With an optimally tuned hybrid (PBE-based, with a spin-orbit correction), we obtain for wurtzite zinc monoselenide a theoretical optimally tuned hybrid-functional separation between the lowest direct gap and the fundamental gap of 0.00 eV.
With an optimally tuned hybrid (PBE-based, with a spin-orbit correction), we obtain for Zn$_{3}$GeAs$_{2}$S$_{2}$ in P$\bar{4}$m2 a theoretical optimally tuned hybrid-functional separation between the lowest direct gap and the fundamental gap of 0.00 eV.
Calculations on SbSBr in Pnma with an optimally tuned hybrid (PBE-based, with a spin-orbit correction) yield a theoretical optimally tuned hybrid-functional separation between the lowest direct gap and the fundamental gap of 0.15 eV.
With an optimally tuned hybrid (PBE-based, with a spin-orbit correction), we obtain for YScN$_{2}$ in R$\bar{3}$m a theoretical optimally tuned hybrid-functional separation between the lowest direct gap and the fundamental gap of 0.70 eV.
With an optimally tuned hybrid (PBE-based, with a spin-orbit correction), we obtain for anorpiment (As2S3) in P-1 a theoretical optimally tuned hybrid-functional separation between the lowest direct gap and the fundamental gap of 0.26 eV.
Calculations on LaBi2CuO4Br2 in I-4m2 with an optimally tuned hybrid (PBE-based, with a spin-orbit correction) yield a theoretical optimally tuned hybrid-functional separation between the lowest direct gap and the fundamental gap of 0.00 eV.
With an optimally tuned hybrid (PBE-based, with a spin-orbit correction), we obtain for β-selenious anhydride in Pmc2$_{1}$ a theoretical optimally tuned hybrid-functional separation between the lowest direct gap and the fundamental gap of 0.25 eV.
With an optimally tuned hybrid (PBE-based, with a spin-orbit correction), we obtain for YCu$_{2}$ScS$_{4}$ in P2/m a theoretical optimally tuned hybrid-functional separation between the lowest direct gap and the fundamental gap of 0.35 eV.
With an optimally tuned hybrid (PBE-based, with a spin-orbit correction), we obtain for Sc6WO12 in R-3 a theoretical optimally tuned hybrid-functional separation between the lowest direct gap and the fundamental gap of 0.07 eV.
Calculations on (C3AsN3BrF7)(C3AsN3F8)3 in P1 with an optimally tuned hybrid (PBE-based, with a spin-orbit correction) yield a theoretical optimally tuned hybrid-functional separation between the lowest direct gap and the fundamental gap of 0.00 eV.
Calculations on GeSeS in C2/c with an optimally tuned hybrid (PBE-based, with a spin-orbit correction) yield a theoretical optimally tuned hybrid-functional separation between the lowest direct gap and the fundamental gap of 0.21 eV.
Calculations on ordered Mg$_{0.5}$Zn$_{0.5}$S in Pna2$_{1}$ with an optimally tuned hybrid (PBE-based, with a spin-orbit correction) yield a theoretical optimally tuned hybrid-functional separation between the lowest direct gap and the fundamental gap of 0.00 eV.
Calculations on SrCuSbS$_{3}$ in Pmn2$_{1}$ with an optimally tuned hybrid (PBE-based, with a spin-orbit correction) yield a theoretical optimally tuned hybrid-functional separation between the lowest direct gap and the fundamental gap of 0.00 eV.
Calculations on NaLiMgSiTe$_{4}$ in Pc with an optimally tuned hybrid (PBE-based, with a spin-orbit correction) yield a theoretical optimally tuned hybrid-functional separation between the lowest direct gap and the fundamental gap of 0.23 eV.
With an optimally tuned hybrid (PBE-based, with a spin-orbit correction), we obtain for Sr$_{3}$SnS in Pnma a theoretical optimally tuned hybrid-functional separation between the lowest direct gap and the fundamental gap of 0.00 eV.
With an optimally tuned hybrid (PBE-based, with a spin-orbit correction), we obtain for GaGeTe (gallium germanium telluride) in R$\bar{3}$m a theoretical optimally tuned hybrid-functional separation between the lowest direct gap and the fundamental gap of 0.00 eV.
With an optimally tuned hybrid (PBE-based, with a spin-orbit correction), we obtain for chalcopyrite BeSiAs$_{2}$ a theoretical optimally tuned hybrid-functional separation between the lowest direct gap and the fundamental gap of 0.02 eV.
With an optimally tuned hybrid (PBE-based, with a spin-orbit correction), we obtain for LiY2CuSe4 in P21/c a theoretical optimally tuned hybrid-functional separation between the lowest direct gap and the fundamental gap of 0.00 eV.
Calculations on Sc$_{2}$HfPt$_{3}$SnSb$_{2}$ in I$\bar{4}$m2 with an optimally tuned hybrid (PBE-based, with a spin-orbit correction) yield a theoretical optimally tuned hybrid-functional separation between the lowest direct gap and the fundamental gap of 0.04 eV.
With an optimally tuned hybrid (PBE-based, with a spin-orbit correction), we obtain for K2W2O7 in Cmce a theoretical optimally tuned hybrid-functional separation between the lowest direct gap and the fundamental gap of 0.03 eV.
Calculations on TlLaS$_{2}$ in R$\bar{3}$m with an optimally tuned hybrid (PBE-based, with a spin-orbit correction) yield a theoretical optimally tuned hybrid-functional separation between the lowest direct gap and the fundamental gap of 0.45 eV.
Calculations on massicot (plumbous oxide) with an optimally tuned hybrid (PBE-based, with a spin-orbit correction) yield a theoretical optimally tuned hybrid-functional separation between the lowest direct gap and the fundamental gap of 0.39 eV.
With an optimally tuned hybrid (PBE-based, with a spin-orbit correction), we obtain for Hg2Cd3SeS4 in I-4m2 a theoretical optimally tuned hybrid-functional separation between the lowest direct gap and the fundamental gap of 0.00 eV.
With an optimally tuned hybrid (PBE-based, with a spin-orbit correction), we obtain for CsCu$_{2}$VSe$_{4}$ in Ama2 a theoretical optimally tuned hybrid-functional separation between the lowest direct gap and the fundamental gap of 0.13 eV.
With an optimally tuned hybrid (PBE-based, with a spin-orbit correction), we obtain for Rb$_{2}$HfO$_{2}$(O$_{2}$) in C2/c a theoretical optimally tuned hybrid-functional separation between the lowest direct gap and the fundamental gap of 0.03 eV.
With an optimally tuned hybrid (PBE-based, with a spin-orbit correction), we obtain for Cs$_{4}$SnTe$_{3}$Se in Pnma a theoretical optimally tuned hybrid-functional separation between the lowest direct gap and the fundamental gap of 0.00 eV.
Calculations on Sr3MgCdAs2Se2 in R3m with an optimally tuned hybrid (PBE-based, with a spin-orbit correction) yield a theoretical optimally tuned hybrid-functional separation between the lowest direct gap and the fundamental gap of 0.00 eV.
With an optimally tuned hybrid (PBE-based, with a spin-orbit correction), we obtain for MgIn$_{2}$Se$_{4}$ (magnesium indium selenide) in Imma a theoretical optimally tuned hybrid-functional separation between the lowest direct gap and the fundamental gap of 0.03 eV.
Calculations on Zn$_{2}$Ge$_{3}$O$_{8}$ in P4$_{3}$32 with an optimally tuned hybrid (PBE-based, with a spin-orbit correction) yield a theoretical optimally tuned hybrid-functional separation between the lowest direct gap and the fundamental gap of 0.05 eV.
Calculations on LiSrSb in Pnma with an optimally tuned hybrid (PBE-based, with a spin-orbit correction) yield a theoretical optimally tuned hybrid-functional separation between the lowest direct gap and the fundamental gap of 0.00 eV.
With an optimally tuned hybrid (PBE-based), we obtain for CO$_{2}$ (carbon dioxide) in Pnma a theoretical optimally tuned hybrid-functional separation between the lowest direct gap and the fundamental gap of 0.00 eV, a tuned short-range Hartree–Fock exchange fraction of 49.6 % and a Wannier function spread (tuning orbital) of 2.02 Å².
With an optimally tuned hybrid (PBE-based, with a spin-orbit correction), we obtain for Pb$_{2}$Ti$_{3}$O$_{8}$ in C2/m a theoretical optimally tuned hybrid-functional separation between the lowest direct gap and the fundamental gap of 0.23 eV.